With HSE06 (relaxed in HSE06), we obtain for interstitial O in loosely packed, low-density amorphous InGaZnO4 (5.24 g/cm³) (at a site where it rests at charge 0 as a peroxide ion, with O bonded to Ga at 1.94 Å, Ga at 1.97 Å, and O bonded to Zn at 1.97 Å, In at 2.34 Å) (remark: a learned potential made the glass; not checked against measurements, and a related check on crystals missed; one site in one model; includes a lasting rearrangement of the glass) a transition level below conduction band (0/-1) of 0.79 eV, a transition level below conduction band (-1/-2) of 1.04 eV, a transition level above valence band (0/-2) of 1.81 eV, a transition level above valence band (0/-1) of 1.94 eV and a transition level above valence band (-1/-2) of 1.69 eV.